Simulation summary

We ran r2SCAN on Ca₂AlSi₃ (space group Imm2) and found that its CIELAB lightness L* is 69, its CIELAB a* is 5, its b* value is 1 and its CIELAB chroma C* is 6.
When In₄BiTe₂ (space group I4₁/amd) is calculated with r2SCAN+rVV10, the CIELAB lightness L* is 80, the CIELAB a* is -2, the b* value is 3 and the CIELAB chroma C* is 4.